Simulation summary

an O vacancy with added NH near the interface of monoclinic HfO2(001) on amorphous SiO2, 0.7 Å into the monoclinic HfO2 from interface 1 by HISS (remark: one site in one model; a metastable level in HSE06; the same calculation in HSE06 missed its lab check) -> defect level (+2/+1) measured from the valence band edge of monoclinic HfO<sub>2</sub> 2.70 eV, defect level (+1/0) measured from the valence band edge of monoclinic HfO<sub>2</sub> 2.73 eV, defect level (0/-1) measured from the valence band edge of monoclinic HfO<sub>2</sub> 5.84 eV